compound	space group	case	theory	remark	result
cubic cadmium peroxide	-	-	DFT-r2SCAN	without LO-TO splitting	maximum zone-center phonon frequency (no LO-TO splitting) 873 cm⁻¹
zinc-blende ZnSe	F-43m	+3.38% shear strain between [110] and [001]	Stillinger-Weber (force field)	-	strain energy 2.477 meV per atom; shearing stress (τ) 1.040 GPa
Sr4ZnIn	P4/mmm	-	DFT-PBEsol	-	single-crystal elastic constant C33 29.40 GPa; single-crystal elastic constant C44 14.67 GPa; free-carrier plasma energy averaged over all directions 3.284 eV; intraband plasma energy for polarisation parallel to the basal plane 3.431 eV; Drude plasma frequency for light polarized along c 2.969 eV; direction-averaged resistivity scaling figure of merit (ρ_0λ) 23.43 10⁻¹⁶ Ω m²
Ag2MgSnS3Se	Cm	-	DFT-PBEsol	-	V/N 24.0 A^3/atom
YSc6InN8	Cmmm	-	PET-MAD-S 1.6 (machine-learned potential)	-	heat of formation -1.88 eV/atom
SrZnO2 (strontium zinc oxide)	P3_121	-	r2SCAN+D3(BJ)	-	lowest q = 0 optical phonon frequency ν_opt (minus sign if imaginary) 46.17 cm⁻¹; one-third of the trace of the high-frequency dielectric tensor 3.638; n_∞ (orientational average) 1.907; Δn (n_e − n_o) 0.005
ordered Ga0.75Al0.25Sb	Amm2	+1.2% uniaxial strain along [001]	DFT (LDA)	-	lowest q = 0 optical phonon frequency ν_opt (minus sign if imaginary) 40.54 cm⁻¹
AgSi2P3	Imm2	-	PET-OMat-S+D3(BJ) (machine-learned potential)	-	heat of formation -0.11 eV/atom